gaseous Pt(CO)3(SMe2)⁻, doublet, in loosely held pieces, anion of: tricarbonyl(dimethyl sulfide)platinum; ωB97X-D3(BJ); Pt-C distance (min.): 1.905 angstrom; Pt–S separation: 5.025 angstrom